Compound; Symmetry; Case; Theory; Remark; Result
β-Si3N4; -; Hf–vacancy complex (Hf_Si–V_N), N site in a shell of 3 Si, mean radius 1.74 Å, charge states -2 and -3 with net moments of 1 μB and 0 μB respectively; HISS + one-dimensional multiphonon theory with HSE06 coupling; "the repulsion is overstated; such values missed their lab check badly, and real capture can be far faster"; direct multiphonon capture cross-section at 300 K (electron capture at charge -2) 6.7e-21 cm²
α-cristobalite SiO2(101) surface with a single-silanol density of 4.9 nm⁻²; -; "reaction O-Ti(C5Me5)(OMe)2* + O3 → O-Ti(OMe)2(C5Me5O3)* (oxidant's insertion; following O-H* + Ti(C5Me5)(OMe)3 → O-Ti(C5Me5)(OMe)2* + MeOH; the grafted Ti is bonded to one O of the surface), 1.63 nm² surface cell"; transition-state theory on RPBE//r²SCAN+rVV10; "not checked against measurements; one determinant describes ozone poorly; this method's largest rise lies between other states"; "log10 of the rate of crossing the barrier in s⁻¹ (from the gas at 1 Torr, per free site, 100 °C) -7.3; log10 of the rate of crossing the barrier in s⁻¹ (from the gas at 1 Torr, per free site, 200 °C) -5.4; log10 of the rate of crossing the barrier in s⁻¹ (from the gas at 1 Torr, per free site, 300 °C) -4.2; log10 of the rate of crossing the barrier in s⁻¹ (from the gas at 1 Torr, per free site, 400 °C) -3.3"
hydroxylated monoclinic HfO2(-111), with 2.3 terminal OH and 2.3 bridging OH per nm²; -; band of the O-H stretch of OH bonded to Hf and Ru (one mode per cell) at the reacting site after the step O-H* + Ru(EtCp)(dmpd) → O-Ru(EtCp)* + Hdmpd (dmpd = 2,4-dimethylpentadienyl), 1.3 nm² cell; rev-vdW-DF2; "such values missed their lab check in r2SCAN+rVV10; the product may have lower forms"; harmonic wavenumber 3695 cm-1
cubic diamond (C); -; Mg–Si complex (Mg_C–Si_C), charge -1, spin 1/2, about Cs symmetry, nucleus: C with 4 C at 1.49 to 1.58 Å, 2.2 Å from the atom with the most spin, mean of 2 alike; HSE06 hybrid DFT; -; "isotropic ¹³C hyperfine coupling a 38.1 MHz; axial ¹³C hyperfine coupling b (A∥ = a + 2b) 1.59 MHz; net spin on the atom (in its Voronoi cell) 0.019 electrons; net s spin on the atom (in its PAW sphere) 0.005 electrons; net p spin on the atom (in its PAW sphere) 0.005 electrons"
hexagonal La2O3; -; Ge–O complex (Ge_La–O_i), charge 0, spin 1/2, about C1 symmetry, nucleus: La with 7 O at 2.36 to 2.72 Å, 2.63 Å from the atom with the most spin; PBEsol on HSE06 geometries; this charge is never the stable one; net spin on the atom (in its Voronoi cell) -0.002 electrons
amorphous In-Ga-Zn-O (In:Ga:Zn = 2:1:1); -; "In atom (neighbours O at 2.07, 2.10, 2.12, 2.21 and 2.22 Å; nearest metal Zn at 3.15 Å), undefected host, quenched structure no. 8"; LAK ΔSCF on r²SCAN geometries; "not checked against measurements; a learned potential made the glass"; core-level In 3d binding-energy shift (relative to its element's mean in the defect-free film) -0.08 eV
GaN; -; Ca–Mn complex (Ca_Ga–Mn_Ga), charge -1, spin 2, about Cs symmetry, nucleus: Ga with 4 N at 1.94 to 1.95 Å, 3.12 Å from the atom with the most spin, mean of 2 alike; PBEsol on HSE06 geometries; -; net spin on the atom (in its Voronoi cell) 0.006 electrons
3C-SiC; F-43m, cubic; interstitial Mo diffusion, path: the lowest for long-range travel, charge 0; HSE06 hybrid DFT; not checked against measurements; "migration barrier 2.74 eV; migration volume (positive if pressure raises the barrier) 1.1 Å³; slope of the migration barrier with tensile biaxial strain in the (001) plane (minimum over orientations) -32 meV/%; slope of the migration barrier with tensile biaxial strain in the (001) plane (maximum over orientations) 0 meV/%; slope of the migration barrier with tensile strain under uniaxial stress along [110] (minimum over orientations) -85 meV/%; slope of the migration barrier with tensile strain under uniaxial stress along [110] (maximum over orientations) 51 meV/%"
amorphous In-Ga-Zn-O (In:Ga:Zn = 2:1:3); -; "Zn atom (bonded to 4 O; 3.82 Å from the defect) at an O vacancy (charge 0; the missing O was bonded to 2 In and 1 Zn; nearest metals Zn at 1.3 Å, In at 2.1 Å, In at 2.2 Å, Ga at 2.9 Å and Ga at 3.0 Å)"; r2SCAN meta-GGA; "not checked against measurements; a learned potential made the glass; with the core hole its sign may differ"; "initial-state Zn 1s binding-energy shift (relative to its element's mean in the defect-free film) -0.12 eV; initial-state Zn 1s binding-energy shift (relative to the same atom without the defect) -0.01 eV"
amorphous HfO2 on amorphous In3GaZn2O8; -; "O atom (bonded to 1 H at 0.97 Å and 2 Hf at 2.18 to 2.25 Å; bonded to the added H; 1.1 Å into the amorphous HfO2 from the interface) at an O vacancy with added 2 H (charge +4; 0.3 Å into the amorphous In3GaZn2O8 from the interface) in a stack"; PBEsol ΔSCF on HSE06 geometries; "atoms' shifts narrowly missed their lab check; one small model of the interface; includes a wider rearrangement of the stack; the passivant doesn't stay bonded at the defect"; "core-level O 1s binding-energy shift (relative to the mean line inside the amorphous HfO2 without the defect) 1.70 eV; initial-state part of the O 1s shift (relative to the mean line inside the amorphous HfO2 without the defect) 1.16 eV; final-state (screening) part of the O 1s shift (relative to the mean line inside the amorphous HfO2 without the defect) 0.54 eV"
ligand-exchange pathway from AlH(CH3)2 + GeH4 to AlH2(CH3) + GeH3CH3 in the gas phase; -; -; transition-state theory with Eckart tunneling on CCSD(T)//ωB97X-D3(BJ); "not checked against measurements; its basis overbinds saddles with such heavy atoms, so the barrier is probably too low"; "log10 of the rate constant in cm³ molecule⁻¹ s⁻¹ (100 °C, high-pressure limit) -30.6; log10 of the rate constant in cm³ molecule⁻¹ s⁻¹ (200 °C, high-pressure limit) -27.1; log10 of the rate constant in cm³ molecule⁻¹ s⁻¹ (300 °C, high-pressure limit) -24.7; log10 of the rate constant in cm³ molecule⁻¹ s⁻¹ (400 °C, high-pressure limit) -23.0"
reaction HCOOH* → HCO* + OH* on Ru(0001) precovered with 1.3 hfac per nm²; -; 1.59 nm² cell, hfac: hexafluoroacetylacetonate; harmonic transition-state theory on RPBE//rev-vdW-DF2; an adsorbed state may be short-lived; "log10 of the forward rate constant in s⁻¹ (200 °C) 5.4; log10 of the forward rate constant in s⁻¹ (300 °C) 6.6; log10 of the forward rate constant in s⁻¹ (400 °C) 7.5"
amorphous In-Ga-Zn-O (In:Ga:Zn = 5:1:6); -; "Ga atom (bonded to 4 O; 3.52 Å from the defect) at an O vacancy holding one H (charge +1; as H on metal; the missing O was bonded to 3 In; nearest metals In at 2.1 Å, In at 2.3 Å, In at 2.5 Å, Zn at 3.4 Å and In at 3.5 Å)"; r2SCAN meta-GGA; "not checked against measurements; a learned potential made the glass; without the cell's charged background, about 0.2 eV higher per unit of positive charge; with the core hole its sign may differ"; "initial-state Ga 1s binding-energy shift (relative to its element's mean in the defect-free film) 0.32 eV; initial-state Ga 1s binding-energy shift (relative to the same atom without the defect) 0.07 eV"
fluorine diffusion along the coincidence-site-lattice interface between copper (111) and nitrogen-terminated TiN(111); -; domain-matched at 4:3 surface unit cells, 30° twist, TiN carrying strains of -2.4% and -2.4%; RPBE; "the same calculation in r2SCAN missed its lab check; an idealized interface; some host atoms leave their sites in the lowest form"; "migration barrier of the interstitial F (along [-101]) 0.37 eV; migration barrier of the interstitial F (along [1-21]) 0.37 eV"
amorphous In-Ga oxide (In:Ga = 1:2); -; "O atom (neighbours Ga at 1.85 Å (which has 4 O), Ga at 1.90 Å (3 O), Ga at 1.93 Å (4 O); 2.2 Å from the defect) at an O vacancy (charge 0; the missing O was bonded to 4 Ga; nearest metals Ga at 1.8 Å, Ga at 2.1 Å, Ga at 2.3 Å, Ga at 2.3 Å and Ga at 3.2 Å), 1 eV broadening, energy scale calibrated to ZnO's measured peak"; r²SCAN with a full core hole; "not checked against measurements; a learned potential made the glass"; "peak cross-section of the O K-edge absorption (1st of 2 peaks) 1.24 Mb; peak cross-section of the O K-edge absorption (2nd of 2 peaks) 0.61 Mb"
luzonite Ga3AlAs4; P-43m; Sr on Al's site, an ordered alloy; HSE06 hybrid DFT; -; "distance from the Sr atom to its nearest neighbour, As (charge +1) 2.87 Å; displacement of the Sr atom from the lattice site (charge +1) 0.72 Å; distance from the Sr atom to its nearest neighbour, As (charge 0) 2.82 Å; displacement of the Sr atom from the lattice site (charge 0) 0.64 Å; distance from the Sr atom to its nearest neighbour, As (charge -1) 2.83 Å; displacement of the Sr atom from the lattice site (charge -1) 0.12 Å"